Calculated properties

DFT-PBEsol run on luzonite-type InGa3N4, substitutional Zn impurity at the In site, 1 out of 4 (remark: doubtful: it includes the strain energy of another functional's geometry) finished: substitution energy = 0.70 eV
rSCAN run on dhcp aluminum, (0001) surface, thickness t = 16.2 Å finished: surface energy γ = 0.90 J m-2; vs observed: Al (Fm-3m): mean surface energy 0.98 J/m² (solid-vapor surface)
r2SCAN+D3(BJ) run on In2TeSe [Cm] finished: theoretical VBM–CBM gap = 0.71 eV
DFT-PBE run on Ga4SbP3 [P-43m] finished: theoretical VBM–CBM gap = 0.45 eV
DFT (LDA) run on SnSi3Ge4 [Cm] finished: average DOS within approximately ±0.4 eV of the Fermi level = 0.079 states/eV per atom
PBE+D3(BJ) run on WMoS2Se2 [P-6m2], neutral Mo vacancy, biaxially strained by -1.5% in the (0001) plane (ordered-cell indices), supercell of 24 atoms finished: average nearest-neighbor outward relaxation at the defect site = -0.101 Å, maximum change in position of a host atom = 0.104 Å
DFT-PBE run on Pb2SSe [R-3m], substitutional Cl impurity at the Se site, 1 out of 7 (remark: doubtful) finished: substitution energy = -0.71 eV
r2SCAN+rVV10 run on Sn3SiGe4 [P3m1], substitutional Al impurity at the Si site, 1 out of 4 finished: average DOS within approximately ±0.4 eV of the Fermi level = 0.115 states/eV per atom